First-principles data

| compound | functional | remark | nearest-neighbor Ru distance at the saddle point of the minimum-barrier hop [Å] | adatom z coordinate at the saddle point of the easiest hop, with the clean surface's topmost atom at z = 0 [Å] | QTAIM (Bader) charge at the saddle point of the lowest-barrier hop [e] | magnitude of the Hirshfeld atomic spin population N↑ − N↓ of the adatom at the easiest hop's saddle point [μ_B] |
|---|---|---|---|---|---|---|
| single Cu adatom on the Ru(0001) surface alloy with 25 at.% Ta in the outermost layer | r2SCAN+rVV10 | the added element's arrangement is assumed | 2.38 | 1.96 | -0.06 | 0.00 |